DFT results

r2SCAN meta-GGA predicts that spinel cobalt manganite (remark: without scattering by electrons or spins) has a phononic thermal conductivity κph parallel to the crystallographic a axis at 300 K from the BTE at the r2SCAN level of 17.27 W m-1 K-1, a BTE-calculated b-direction phonon thermal conductivity κph at 300 K in r2SCAN of 17.27 W m-1 K-1, a r2SCAN BTE lattice thermal conductivity along c at 300 K of 10.64 W m-1 K-1, an average lattice thermal conductivity κL at 300 K without isotope scattering (Boltzmann transport equation, r2SCAN) of 15.06 W m-1 K-1 and a lattice contribution to the thermal conductivity at 300 K, maximized over direction (Boltzmann equation, r2SCAN functional) of 17.27 W m-1 K-1.
r2SCAN meta-GGA gives CuPt-ordered InGaP2 (#160) (gap: HSE06, wavelength: 589, thickness: 500) a computed Kane energy EP of the lowest direct interband transition of 3.40 eV.
r2SCAN meta-GGA predicts that ZrVO4 (010) (#13) has a surface energy σ of 1.0 J/m^2.
r2SCAN+U, quasi-harmonic to first order gives A-site-ordered perovskite YCu3Cr4O12 an orientation-averaged CLTE at 300 K calculated with r²SCAN+U of 6.0 ×10⁻⁶ K⁻¹, a linear expansion coefficient α averaged over 300–1000 K using r2SCAN with a Hubbard U correction of 7.6 ×10⁻⁶ K⁻¹, a Grüneisen γ (r²SCAN+U, 300 K) of 1.28 and a product of volumetric thermal expansion coefficient and isothermal bulk modulus at 300 K (r2SCAN+U) of 4.04 MPa/K.
HSE06 hybrid DFT gives GeSiTe3 (#14) a computed energy band gap of 1.3 eV.
r2SCAN, Reuss's bound at 300 K gives ErNi5B2 (#71) a bulk modulus (Reuss bound) at 300 K calculated with r²SCAN of 191.5 GPa.
HSE06 hybrid DFT gives Sc7Au2Te2 (#44) a MFP below which phonons contribute 50% of κ_lat at 300 K (HSE06, BTE) of 40.8 nm and a HSE06-BTE ratio of four-phonon to total scattering for heat-conducting modes at T = 300 K of 6.6 %.
r2SCAN meta-GGA gives Nb2S (#12) an rms electron velocity at the Fermi level of 2.92 10⁵ m/s, a plasma energy along the a direction of 2.77 eV, a b-axis plasma frequency of 2.67 eV and a plasma frequency ωp along c of 2.45 eV.